hexagonal Ir$_4$GaSn$_2$Pb (P$\bar{6}$m2), superlattice with a 1 + 1 repeat; vdW-DF-cx; density of states within about 0.4 eV of the Fermi level 0.484 states/eV per atom
Nb2Pd (I4/mcm); WC; density of states within about 0.4 eV of the Fermi level 1.051 states/eV per atom
GaAlNi4Si2Ge4 (No. 1), superlattice, 1/1 stacking; GGA-PBEsol; density of states within about 0.4 eV of the Fermi level 0.252 states/eV per atom
orthorhombic ZrTiPt$_2$Si$_4$ (Amm2), superlattice with a 1 + 1 repeat; HSE; density of states within about 0.4 eV of the Fermi level 0.212 states/eV per atom